DFT results

rubidium molybdate [No. 227] by r²SCAN -> formation energy per atom -2.21 eV per atom [experimental value: Rb2MoO4 (C2/m): formation enthalpy = -1493.7 kJ/mol]
BiGaO3 [No. 161] by GGA-PBEsol -> formation energy per atom -1.57 eV per atom
AgBiTi2O6 [R3] by HSE06 -> formation energy per atom -2.16 eV per atom
Cd2SbI [No. 122] by r2SCAN+rVV10 -> formation energy per atom -0.27 eV per atom
LuNi7O12 [No. 204] by r²SCAN -> formation energy per atom -1.37 eV per atom
LaMgSb2 [No. 57] by optB86b-vdW -> formation energy per atom -0.83 eV per atom
Ba3GaN3 [No. 14] by HSEsol -> formation energy per atom -0.59 eV per atom
Li3Pt4Ge [No. 139] by r²SCAN -> formation energy per atom -0.64 eV per atom
Tl2Sc2Te3Se [R-3m] by r²SCAN -> formation energy per atom -1.16 eV per atom
Rb3KBa4Ti4Nb4O24 [No. 8] by r²SCAN -> formation energy per atom -3.06 eV per atom
Ti2NbMo3Ga2 [No. 5] by r²SCAN -> formation energy per atom -0.27 eV per atom
La2ScGaO6 [No. 14] by HSE06 -> formation energy per atom -3.23 eV per atom